With LDA, we obtain for a $\mathrm{Ru_{Rh}}$ center (next to 4 Ir and 8 Rh) in IrRh$_{6}$Zn (P4/mmm, No. 123) (1 of 24 replaced) a D(E) averaged from about 0.4 eV below to about 0.4 eV above E$_{F}$ of 1.086 states/eV per atom. Calculations on TiTaSe4 (C2/m) with PET-OMAD-S (machine-learned potential) yield a bulk modulus of 50 GPa. Calculations on the (110) surface of VIr2Zn (P4/mmm) (5.9 Å film) with PET-OMAD-S (machine-learned potential) yield a γ$_{surf}$ of 2.66 J/m2. Calculations on a neutral Cl vacancy (site 1 of 2) in Rb2PdCl3I (Amm2) (28-atom cell, from the pure elements) with PBEsol yield a defect formation energy of 2.52 eV. With r2SCAN+rVV10, we obtain for a $\mathrm{Ge_{As}}$ center in K$_{2}$Ca$_{2}$PAs (P4mm, No. 99) (1 of 4 replaced) a substitution energy of 2.66 eV. With PET-OMat-S (machine-learned potential), we obtain for HfTaGa (Ima2, No. 46) a bulk modulus of 147 GPa. With rev-vdW-DF2, we obtain for BaSr$_{4}$Ca (P4/mmm, No. 123) a D(E) averaged from about 0.2 eV below to about 0.2 eV above E$_{F}$ of 1.281 states/eV per atom. With r2SCAN+rVV10, we obtain for a neutral $\mathrm{Mg_{Zn}}$ center (site 4 of 4) in MgZn$_{2}$O$_{3}$ (Amm2, No. 38) (vs. pure elements, 24 atoms/cell) a defect formation energy of -2.66 eV. With HSEsol, we obtain for a sheet of Sc2Bi2Sb2Te9 a VBM depth below vacuum of 5.56 eV. With MACE-MPA-0+D3(BJ) (machine-learned potential), we obtain for Ni substituting for Al in RuAl2 (I4/mmm) (1 in 18) a substitution energy of 0.98 eV. With HSE06, we obtain for AcLaTl$_{2}$Te$_{2}$Se$_{2}$ (P2/m, No. 10) a mean Se–neighbor distance (6 nearest neighbors) of 3.352 angstrom and a mean Te–neighbor distance (6 nearest neighbors) of 3.335 angstrom. Calculations on an ultrathin sheet of Te$_{2}$As$_{2}$Se (R$\bar{3}$m, No. 166) (1 layer thick) with rVV10 yield a conduction band minimum below the vacuum level of 4.40 eV.